Computed values

cerium hexaboride [#221] | WC (remark: doubtful) | electronic DOS in a window of about ±0.2 eV centered on the Fermi energy 1.037 states/eV per atom | spin polarization near E_F 93.39 %
Hf4SeS3Te4 [#156], freestanding sheet, 1-layer | r2SCAN+rVV10 | electronic DOS in a window of about ±0.2 eV centered on the Fermi energy 0.130 states/eV per atom